With r2SCAN ΔSCF on r2SCAN+rVV10 geometries, we obtain for a Cl atom (bonded to Cl) of intact adsorbed Cl2 on pristine monoclinic HfO<sub>2</sub>(-111) (coverage 0.76 per nm²) (remark: its lab check passed, but had no case like this; at best metastable, as a reacted form is lower; less sure, as electrons probably drifted into a level that the hole pulls down) a binding energy E<sub>b</sub> of the chlorine 2p3/2 level with respect to the vacuum level of the surface without adsorbates (calibrated to one measured line) of 205.19 eV.
With HSE06 ΔSCF on r2SCAN+rVV10 geometries, we obtain for a Cl atom (bonded to Si) of intact adsorbed SiH2Cl2 on clean amorphous Al<sub>2</sub>O<sub>3</sub> surface (coverage 0.90 per nm²) (remark: its lab check passed, but had no case like this; one small patch, and a learned potential made the glass; at best metastable, as a reacted form is lower) a binding energy E<sub>b</sub> of the chlorine 2p3/2 level with respect to the vacuum level of the surface without adsorbates (calibrated to one measured line) of 206.45 eV.
With HSE06 ΔSCF on r2SCAN+rVV10 geometries, we obtain for a Cl atom (in Cl5Si2; bonded to Si; accepting an H bond from O; one of 4 alike) of the adsorbed product of the step O-H* + Si2Cl6 → O-Si(SiCl3)Cl2* + HCl (SiCl3 = trichlorosilyl) on hydroxylated hexagonal La<sub>2</sub>O<sub>3</sub>(0001) surface at a coverage of 10.0 OH nm⁻² (coverage 0.83 per nm²) (remark: its lab check passed, but had no case like this; one of several forms of this termination; the surface is metastable, as it has a lower form; the product may have lower forms; a little less sure, as it converged slowly) a binding energy E<sub>b</sub> of the chlorine 2p3/2 level with respect to the vacuum level of the surface without adsorbates (calibrated to one measured line) of 203.11 eV.
With PBEsol ΔSCF on r2SCAN+rVV10 geometries, we obtain for a Cl atom (bonded to 2 Cu of the surface) of the adsorbed product of the step MoCl5 → MoCl4* + Cl* on bare Cu(110) (coverage 0.93 per nm²) (remark: its lab check passed, but had no case like this; the product may have lower forms) an E<sub>B</sub>(Cl 2p3/2) (E<sub>F</sub> = 0, calibrated to one experimental line) of 198.10 eV.
With r2SCAN ΔSCF on r2SCAN+rVV10 geometries, we obtain for a Cl atom (bonded to 3 Ti of the surface) of the adsorbed product of the step WCl5 → WCl4* + Cl* on uncovered (0001) face of titanium (coverage 0.84 per nm²) (remark: its lab check passed, but had no case like this; the product may have lower forms) an E<sub>B</sub>(Cl 2p3/2) (E<sub>F</sub> = 0, calibrated to one experimental line) of 199.68 eV.
With r2SCAN ΔSCF on r2SCAN+rVV10 geometries, we obtain for a Cl atom (bonded to Si) of intact adsorbed SiH3Cl on uncovered (110) face of molybdenum (coverage 0.89 per nm²) (remark: its lab check passed, but had no case like this; at best metastable, as a reacted form is lower) an E<sub>B</sub>(Cl 2p3/2) (E<sub>F</sub> = 0, calibrated to one experimental line) of 199.35 eV.
With PBEsol ΔSCF on r2SCAN+rVV10 geometries, we obtain for a Cl atom (in AlCl2; bonded to Al; Cl-Al 2.16 Å) of reacted AlCl3 (split into AlCl2 (on F and O) and Cl (on Zn)) on fluorinated w-ZnO(10-10), 11.9 F nm⁻² (coverage 0.75 per nm²) (remark: its lab check passed, but had no case like this; the surface is metastable, as it has a lower form; other products may be lower) a binding energy E<sub>b</sub> of the chlorine 2p3/2 level with respect to the vacuum level of the surface without adsorbates (calibrated to one measured line) of 205.40 eV.
With r2SCAN ΔSCF on r2SCAN+rVV10 geometries, we obtain for a Cl atom (in AlCl2; bonded to Al; accepting an H bond from O; one of 2 alike) of the adsorbed product of the step O-H* + AlCl3 → O-AlCl2* + HCl on hydroxylated anatase TiO2(001), with 4.7 terminal OH per nm² (coverage 0.78 per nm²) (remark: its lab check passed, but had no case like this; the real surface's full reconstruction is left out; the product may have lower forms) a binding energy E<sub>b</sub> of the chlorine 2p3/2 level with respect to the vacuum level of the surface without adsorbates (calibrated to one measured line) of 204.43 eV.
With HSE06 ΔSCF on r2SCAN+rVV10 geometries, we obtain for a Cl atom (in Cl5Si2; bonded to Si; one of 5 alike) of reacted Si2Cl6 (split into Cl5Si2 (on As) and Cl (on Ga)) on bare GaAs(110) (coverage 0.74 per nm²) (remark: its lab check passed, but had no case like this; other products may be lower) a binding energy E<sub>b</sub> of the chlorine 2p3/2 level with respect to the vacuum level of the surface without adsorbates (calibrated to one measured line) of 205.16 eV.